Within GAM, substitutional Pd on the Ni site (next to 4 Fe, 2 Ni and 6 Pt) in Fe₃Co₂Pt₃Ni₄ in Pmm2, #25 (substituted fraction x = 1/16) is found to have a density of states within about 0.4 eV of the Fermi level of 0.779 states/eV per atom, a spin polarisation near the Fermi level of -61.61 %, a net spin moment of the cell of 67.04 μB and a largest spin moment on one atom of 3.233 μB.

Within DFT-LDA, Ba₄Ir₃RhSb₄F₄ in I4̄2m, #121 is found to have a density of states within about 0.4 eV of the Fermi level of 0.502 states/eV per atom.

Within HSE06 hybrid DFT, the (100) surface of SrLa4Te5 in I4/mmm (9.1 Å film) (remark: doubtful: it includes the strain energy of another functional's geometry) is found to have a surface energy of 0.7 J/m².

Within SCAN+rVV10, neutral antisite Pd on the Zr sublattice (13-fold site) in Zr₄PdAg in P4/mmm, #123 (cell size N_atoms = 24) is found to have a density of states within about 0.4 eV of the Fermi level of 0.761 states/eV per atom.